Computed values

K3Ge2Nb3O13 (P-62m) / r²SCAN / formation energy: -2.48 eV per atom
CoZnMg30O32 (P4/mmm, tetragonal) / r²SCAN+U / net magnetic moment: 0.05 μB per atom